Simulation summary

With hybrid DFT (HSE06), we obtain for PbGa2O5 (C2/c) a magnetic moment per atom of 0.00 μ_B/atom.
Calculations on Cs2AgAl3Te6 (C2/c) with DFT (r2SCAN) yield a magnetic moment per atom of 0.00 μ_B/atom.
Calculations on hexagonal Pt5Ba (P6/mmm) with DFT (r2SCAN) yield an E_form of -0.57 eV atom⁻¹.
Calculations on orthorhombic Sc2YP2S (Immm) with DFT (r2SCAN) yield a lowest principal value of ρ_e-ph at 300 K from the r2SCAN functional of 14.17 μΩ·cm, a ratio of the largest to the smallest principal resistivity calculated with r2SCAN of 1.12, a ρ_ph(77 K) from Ziman's formula with r2SCAN of 1.38 μΩ·cm, a temperature coefficient of the phonon-limited resistivity at 300 K in r2SCAN of 0.399 % per K, a τ_Drude (300 K, r2SCAN) of 17.4 fs and a r2SCAN plasma frequency of 4.32 eV.
With r2SCAN+U, we obtain for tetragonal CrGaTeO6 (P42nm) (temperature: 300) a four-phonon scattering fraction for heat-carrying modes at 300 K from the Boltzmann transport equation with r2SCAN+U of 3.0 %, a Λ_50 (r2SCAN+U phonon BTE, 300 K) of 104.3 nm and a relative increase in r²SCAN+U κ_ph at T = 300 K with isotope scattering switched off of 2.6 %.
With r2SCAN+rVV10, we obtain for monoclinic Ga2InN3 (Cc) a volume of 12.6 Å³/atom.
Calculations on hexagonal Al3Au2Pr (P6/mmm) with DFT (r2SCAN) yield a lowest principal value of ρ_e-ph at 300 K from the r2SCAN functional of 13.50 μΩ·cm, a ratio of the largest to the smallest principal resistivity calculated with r2SCAN of 1.10, a ρ_ph(77 K) from Ziman's formula with r2SCAN of 2.66 μΩ·cm, a temperature coefficient of the phonon-limited resistivity at 300 K in r2SCAN of 0.357 % per K, an electron momentum relaxation time at 300 K (Drude model) of 11.6 fs and a r2SCAN plasma frequency of 5.42 eV.
With G0W0 from r2SCAN, we obtain for hexagonal ScYH (P63/mmc) (start: r²SCAN) a G0W0 electron lifetime at 2 eV of 2.7 fs, a λ_IMFP of electrons at an energy of 2 eV (G0W0) of 0.5 nm, a quasihole lifetime at 2 eV from one-shot GW of 1.4 fs, a hole IMFP at 2 eV (G0W0) of 0.5 nm and a λ_IMFP of electrons at an energy of 5 eV (G0W0) of 0.3 nm.
With DFT (r2SCAN), we obtain for cubic perovskite strontium molybdate(IV) a bulk elastic modulus of 191 GPa.
Calculations on orthorhombic CdAgCsTe2 (Pnma) (temperature: 300) with HSE06+D3 yield a largest eigenvalue of the κ_l tensor at 300 K (HSE06 + BTE) of 0.66 W/m·K, a mean lattice contribution to the thermal conductivity at 300 K with all elements monoisotopic (Boltzmann equation, HSE06) of 0.61 W/m·K, a 4ph share of the total scattering rate of heat-carrying phonons at 300 K (HSE06 phonon BTE) of 15.4 %, a thermal-conductivity-weighted median phonon mean free path at 300 K from HSE06 BTE calculations of 14.8 nm, a lattice contribution to the a-axis thermal conductivity at 300 K (HSE06 + BTE) of 0.51 W/m·K and a κ_L along b at 300 K (BTE, HSE06) of 0.66 W/m·K.
Calculations on orthorhombic Pd3Cu2O8 (Cmmm) with r2SCAN+U yield a volume of 10.9 Å³/atom.
With DFT (r2SCAN), we obtain for AcCd2Ga2 (I4/mmm) an E_form of -0.51 eV atom⁻¹.
With DFT (r2SCAN), we obtain for W4GeSi7 (P4mm) a mass density of 10.21 g/cc, an energy above the lowest-energy combination of other phases of 29 meV per atom, an atomization energy per atom of 5.95 eV atom⁻¹ and an electronic density of states at the Fermi level N(E_F) of 0.06 per eV per atom.
Calculations on delta-gallium(III) oxide with DFT (r2SCAN) yield a mass density of 6.26 g/cc, an energy above the lowest-energy combination of other phases of 34 meV per atom and an atomization energy per atom of 4.89 eV atom⁻¹. Measurements on Ga2O3 (C2/m) find a cohesive energy of 4.94 eV per atom (heats of formation). Measurements on Ga2O3 (α (corundum type), R-3c) find a density of 6.4762 g/cm³ (297 K, X-ray density).
Calculations on hexagonal Al12Ta5Ti3Hf8 (P6mm) with DFT (r2SCAN) yield a mass density of 9.42 g/cc.
With DFT (r2SCAN), we obtain for triclinic BaSi7P10 (P1) a magnetic moment per atom of 0.00 μ_B/atom.
With r2SCANh, we obtain for AgCuHgZnBr6 (C2) a magnetic moment per atom of 0.00 μ_B/atom.
With DFT (r2SCAN), we obtain for InGaN2 (Pna21) a bulk elastic modulus of 166 GPa.
Calculations on β-silicon nitride (P63/m) (temperature: 300) with hybrid DFT (HSE06) yield a c-axis lattice thermal conductivity at 300 K from the Boltzmann transport equation with HSE06 of 317.00 W/m·K. In experiments on it, the thermal conductivity is 180 W/(m K) (β, single crystal, along c, single grain within a sintered ceramic, thermoreflectance microscopy).
With Boltzmann equation in r2SCAN+U, we obtain for monoclinic PtFeKO4 (P21/m) (temperature: 300) (remark: without scattering by spins) an orientation-averaged phonon thermal conductivity at T = 300 K from r²SCAN+U Boltzmann transport calculations of 8.54 W/m·K, a lattice thermal conductivity along the least conductive direction at 300 K (r2SCAN+U) of 2.69 W/m·K and a lattice thermal conductivity anisotropy κ_max/κ_min at 300 K (r2SCAN+U) of 5.5.
Calculations on Bi3IrO7 (Cmcm) with r2SCAN, for the best-conducting or the mean polarisation (remark: above a zero of ε1 at 1.24 eV that is too damped to count) yield a lowest plasmon energy for the electric field along the most conductive direction or averaged over directions of 9.91 eV.
With r2SCAN+rVV10, we obtain for tetragonal Zn2GeSe4 (I-42m) a calculated E_g (direct) of 1.99 eV.
With r2SCAN+rVV10, we obtain for a (100)-oriented monoclinic La4GeI5 surface (C2/m) an electron work function of 3.00 eV.
With DFT (r2SCAN), we obtain for monoclinic Ir2BaSi2 (P21/c) a magnetic moment per atom of 0.00 μ_B/atom.
Calculations on tetragonal Tc4VSi3 (I4/mcm) with DFT (r2SCAN) yield an E_form of -0.51 eV atom⁻¹.
With r2SCANh, we obtain for tetragonal CsLuO4 (I41/a) a calculated E_g of 4.73 eV.
With DFT (r2SCAN), we obtain for hexagonal ordered Hf0.5Zr0.5N (P63/mmc) a mass density of 10.41 g/cc, an energy above the lowest-energy combination of other phases of -34 meV per atom, an atomization energy per atom of 7.40 eV atom⁻¹ and an electronic density of states at the Fermi level N(E_F) of 0.06 per eV per atom.
Calculations on zinc-blende GaAs (F-43m) with an optimally tuned hybrid (PBE-based) yield a SR exact-exchange weight from optimal tuning of 25.3 % and a Wannier function spread (tuning orbital) of 3.67 Å².
Calculations on AgCuVO4 (Pnma) with r2SCAN+U yield a magnetic moment per atom of 0.00 μ_B/atom.
Calculations on GaN (gallium(III) nitride) with r2SCAN with independent particles and HSE06's gap yield a V-number of 22.2, a variation of the optical absorption onset with polarisation of 0.02 eV, an ε_∞ (IPA) of 4.94, a maximum theoretical power conversion efficiency (PCE) of a solar absorber layer 500 nm thick of 2.6 % and an optical absorption coefficient α at 589 nm of 0.00 per μm. As measured, it has an electronic permittivity of 5.4 (wurtzite).
Calculations on LaAsO4 (I41/amd) (temperature: 300) with DFT (r2SCAN) yield a lattice contribution to the c-axis thermal conductivity at 300 K from Boltzmann transport theory at the r2SCAN level of 11.74 W/m·K.
Calculations on monoclinic Al3Ca2C4 (C2/m) with DFT (r2SCAN) yield a modulus of rigidity (G) of 88 GPa and an E of 209 GPa.